| Formula | Space group | Method | Elastic constant C44 [GPa] |
|---|---|---|---|
| Ga2AlP2As | P3m1 | MACE-MPA-0 (machine-learned potential) | 37.37 |